Task: estimate the r²SCAN on r²SCAN+rVV10 geometries result for an unsupported 6-cation-layer slab model of the brookite TiO2 (010) surface (Miller indices referred to a 9.2 × 5.4 × 5.1 Å cell, 5 H2O adsorbed per 47 Å² surface cell on each side) (remark: not checked against measurements; these methods wrongly put other TiO2 phases below rutile).
Answer: total energy referenced to the bulk P42/mnm rutile phase and isolated H2O molecules (T = 0 K) -169.0 meV per cation and relative energy of the corresponding bulk phase (bulk rutile, P42/mnm, taken as zero) -28.7 meV per cation